DFT results

r2SCAN+D3(BJ)-ATM gives the Ge3Sn(10-10) surface [P-3m1] (10.8 Å film, hydrogen-capped) (remark: doubtful: it includes the strain energy of another functional's geometry) an excess energy per unit surface area vs. the bulk and free H2 molecules of 0.360 J/m2.

DFT (PBE) predicts that the (001) surface of ZnWO4 [P2/c] (5.0 Å film) has an IP of 7.83 eV.

DFT (LDA) gives a 2D sheet of In2SSe [R3m] (1 layer) (remark: doubtful: it includes the strain energy of another functional's geometry) an E_f of -0.52 eV atom⁻¹.

DFT (PBE) predicts that the (110) surface of LiNiCdIn [F-43m] (9.0 Å film) has a work function of 4.10 eV.

DFT (PBEsol) predicts that neutral Ca on the Sr site (CaSr) in BrCaPSr [P4/mmm] (32-atom cell, from the pure elements) has an E_f of -0.05 eV.

LAK predicts that As3In5P2 [Imm2] has a me* of 0.07 m_0.

DFT (PBE) predicts that a neutral Mg vacancy defect (VMg) in MgSnN2 (magnesium tin nitride) [P3m1] (under -2% of biaxial strain in the (0001) plane, 36-atom cell) has an average outward displacement of the defect's nearest neighbors of 0.155 angstrom and a largest atomic shift in the host crystal of 0.198 angstrom.

DFT (PBE) gives a neutral interstitial H atom (H_i) in 2H-zinc sulfide (under -0.5% of biaxial strain in the (0001) plane, 36-atom cell) (remark: doubtful: the moment doesn't fit the electron count, so bands are partly filled on this k-mesh) a M_tot per cell of 0.750 Bohr magnetons and a largest atomic spin magnetic moment of 0.154 Bohr magnetons.

DFT (PBE) gives Al3Co [Pm-3m] a longitudinal sound speed in the polycrystalline material of 7.002 km s⁻¹, a vt (polycrystal) of 3.787 km s⁻¹ and an elastic-constant Debye temperature TD of 525.9 K.

In experiments on GaP (zinc-blende, F-43m), the surface energy is 1.9 J/m² ((110) face). MS2 gives the 2H-gallium phosphide(11-20) surface (7.8 Å film) (remark: doubtful: it includes the strain energy of another functional's geometry) an E_surf of 0.76 J/m2.

DFT (PBE) predicts that a 2D sheet of VOBr (vanadium(III) oxybromide) has an electronic DOS in a window of about ±0.4 eV centered on the Fermi energy of 0.740 states/eV per atom, a spin polarization near EF of 100 % and a largest atomic spin magnetic moment of 1.963 Bohr magnetons.

DFT (PBEsol) gives a slab cut parallel to the (100) plane of NiSi (nickel monosilicide) (about 8 Å thick, with Ge for the outermost Si) a work function of 4.75 eV.

r2SCAN+D3(BJ) gives a sheet of BiSbTe3 [P2/m] (1 layer) an E_f of -0.13 eV atom⁻¹.

PET-OMAD-S (machine-learned potential) gives MoRu [P-6m2] an E_f of 0.06 eV atom⁻¹.

PET-MAD-S 1.6 (machine-learned potential) gives the HgMgTe3Zn(11-20) surface [P3m1] (6.7 Å film) an E_surf of 0.31 J/m2.

MACE-MPA-0 (machine-learned potential) gives the (010) surface of Ge2SiN4 [P21/m] (4.6 Å film) an E_surf of 1.97 J/m2.

DFT (PBE) predicts that CdGe2O7Sn [C2] has a me* of 0.23 m_0.

DFT (PBE) gives Al3Ga4InSb8 [P3m1] a density ρ of 4.866 g/cm3, a nearest-neighbor distance averaged over all atoms of 2.704 angstrom, a lattice constant a of 8.852 angstrom, a unit-cell parameter c of 7.284 angstrom, a mean interatomic distance between aluminum and its 4 nearest neighbouring atoms of 2.698 angstrom and a mean interatomic distance between indium and its 4 nearest neighbouring atoms of 2.828 angstrom.

In experiments on Fe (bcc, Im-3m), the mean surface energy is 2.1 J/m². AM05 predicts that the bcc iron(001) surface [Im-3m] (7.0 Å film) (remark: doubtful: it includes the strain energy of another functional's geometry) has an E_surf of 3.17 J/m2.

Experiment gives SiO2 (phase not stated) a mean surface energy of 0.287 J/m² (surface free energy in vacuo). LAK gives the (100) surface of stishovite (SiO2) [P42/mnm] (6.3 Å film) (remark: doubtful: it includes the strain energy of another functional's geometry) an E_surf of 1.28 J/m2.

DFT (PBEsol) gives Al2CoCu [P4/mmm] an E_f of -0.41 eV atom⁻¹.

DFT (PBE) predicts that the β-zirconium monosilicide(010) surface (9.9 Å film) (remark: doubtful: it includes the strain energy of another functional's geometry) has an E_surf of 2.09 J/m2.

rev-vdW-DF2 gives a slab cut parallel to the (110) plane of GaH2LiNa (about 8 Å thick (on the ordered crystal's own axes), with K for the outermost Na) a work function of 1.78 eV.

HSE06@PBE gives a (001) slab of LiAlO2 (lithium aluminate) [P41212] (9.4 Å film) a computed minimum direct band gap of 5.471 eV.